Calculated properties

## LiBa2Zn [R3m]
rev-vdW-DF2 results
crystallographic density D_x: 3.62 g/cm^3
E_compound − E_competing phases: 52 meV/atom
DOS at the Fermi level: 0.93 per eV per atom

## Mg15MoSi16O48 [Cm]
r²SCAN results
remark: the magnetic order is undecided
net magnetic moment μ: 0.03 μB per atom

## spiroffite-type Co2Te3O8
HSE results
calculated E_g: 3.72 eV

## ordered Hg0.125Cd1.875BeO3 [P1]
r²SCANh results
atomic volume: 12.0 Å³/atom